Simulation summary

With r²SCAN, we obtain for Ti2V3Ru (R-3m) an ε1 at 633 nm of -11 and an optical dielectric constant (imaginary part, 633 nm) of 35. Calculations on Cu2 Mg3 Pd1 Y3 (P6̄2m) with r²SCAN yield an ε1 at 633 nm of -10 and an optical dielectric constant (imaginary part, 633 nm) of 18. With r²SCAN, we obtain for Ir1 Mg1 Sc1 (I4mm) an ε1 at 633 nm of -0.57 and an optical dielectric constant (imaginary part, 633 nm) of 13. Calculations on Ca1 Cu3 Ge1 (Cmcm) with r²SCAN yield an ε1 at 633 nm of -11 and an optical dielectric constant (imaginary part, 633 nm) of 15. Calculations on Ni2 Sn1 Sr1 (Pmma) with r²SCAN yield an ε1 at 633 nm of -4.9 and an optical dielectric constant (imaginary part, 633 nm) of 14. With r²SCAN, we obtain for hcp Co (P63/mmc) an ε1 at 633 nm of -3.4 and an optical dielectric constant (imaginary part, 633 nm) of 33. With r²SCAN, we obtain for Ru2 Sb2 Sr1 (I4/mmm) an ε1 at 633 nm of 3.9 and an optical dielectric constant (imaginary part, 633 nm) of 16. With r²SCAN, we obtain for Ga1 Rh2 Sc4 (R3̄m) an ε1 at 633 nm of -0.58 and an optical dielectric constant (imaginary part, 633 nm) of 15.